Calculated properties

Within r²SCAN+rVV10, Ti3Ir (space group Immm, no. 71) is found to have a ΔHf of -0.61 eV/atom.
AgPt5 (space group C2/m, no. 12) was studied in DFT-LDA (remark: doubtful: it includes the strain energy of another functional's geometry), where its ΔHf equals 0.02 eV/atom.
Y2IrSi (space group Amm2, no. 38) was studied in rev-vdW-DF2, where its ΔHf equals -0.87 eV/atom.
Within PET-OMat-S (machine-learned potential), YMn2Ge2 (space group I4/mmm, no. 139) is found to have a ΔHf of -0.51 eV/atom.
ordered Ga0.2Al0.8P0.4As0.6 (space group I-4m2, no. 119) was studied in AM05, where its ΔHf equals -0.42 eV/atom.
Within PET-OMat-S (machine-learned potential), ordered ScZr0.5Ti0.5Cu4 (space group I4/mmm, no. 139) is found to have a ΔHf of -0.19 eV/atom.
Cr4PtGaS8 (space group F-43m, no. 216) was studied in GGA-PBEsol, where its ΔHf equals -0.65 eV/atom.
NbCrMo (space group Imma, no. 74) was studied in r2SCAN meta-GGA, where its ΔHf equals 0.15 eV/atom.
Within MS0, MgGeO3 (space group R32) is found to have a ΔHf of -2.27 eV/atom. In experiments on MgGeO3 (phase not stated), the formation enthalpy is -1208.3 kJ/mol (298 K).
Ti3Mo2Cu (space group P4/mmm, no. 123) was studied in r2SCAN meta-GGA, where its ΔHf equals -0.10 eV/atom.
Sc6InBi2S3 (space group C2/m, no. 12) was studied in r2SCAN meta-GGA, where its ΔHf equals -1.36 eV/atom.
LaSbAs (space group P-6m2) was studied in SevenNet-l3i5 (machine-learned potential), where its ΔHf equals -0.71 eV/atom.
Ag3AsSe4 (space group P-43m, no. 215) was studied in TPSS, where its ΔHf equals 0.03 eV/atom.
Within OFR2, ordered MgS0.2Se0.8 (space group Immm, no. 71) is found to have a ΔHf of -1.37 eV/atom.
Within OFR2, TaMo4N5 (space group Amm2) is found to have a ΔHf of -0.72 eV/atom.
ZnPb3O4 (space group Pmm2, no. 25) was studied in DFT-LDA (remark: doubtful: it includes the strain energy of another functional's geometry), where its ΔHf equals -1.32 eV/atom.
PbZnS2 (space group Pmn21, no. 31) was studied in r2SCAN meta-GGA, where its ΔHf equals -0.77 eV/atom.
ordered ZrTiSi0.25Ge0.75 (space group I4mm, no. 107) was studied in DFT-LDA (remark: doubtful: it includes the strain energy of another functional's geometry), where its ΔHf equals -0.80 eV/atom.
Within r2SCAN meta-GGA, MnGaF6 (space group R-3, no. 148) is found to have a ΔHf of -2.82 eV/atom.
Within HSE06 hybrid DFT, ordered BeSn0.5Si0.5As2 (space group I-4, no. 82) is found to have a ΔHf of -0.27 eV/atom.
RbNa2H3 (space group Immm, no. 71) was studied in r2SCAN meta-GGA, where its ΔHf equals -0.26 eV/atom.
Within RPA@r²SCAN, CaBi2S4 (space group R-3m, no. 166) is found to have a ΔHf of -1.04 eV/atom.
Mg3Ga (space group Pm-3m, no. 221) was studied in PET-OMAD-S (machine-learned potential), where its ΔHf equals -0.08 eV/atom.
YZnPO (space group R-3m, no. 166) was studied in MACE-MPA-0 (machine-learned potential), where its ΔHf equals -1.93 eV/atom.